Simulation summary

β-trisilicon tetranitride (P63/m), zinc at the silicon position, uncharged, 2 unpaired e⁻ | r2SCAN (remark: the force constants are rough; sensitive to a small gap between the defect's levels) | minimum principal value of the onsite force-constant tensor Φ_ii of the zinc atom 10.4 eV/Å² | middle eigenvalue of the on-site force-constant matrix of Zn 15.6 eV/Å² | largest eigenvalue of the on-site force-constant matrix of Zn 20.9 eV/Å²